| Compound | Method | Remark | Ideal work of separation [J/m2] |
|---|---|---|---|
| trigonal PtSe₂(0001) on a cubic BaTe(100) substrate | r2SCAN+rVV10 | this method failed a lab check: work of separation | 0.390 |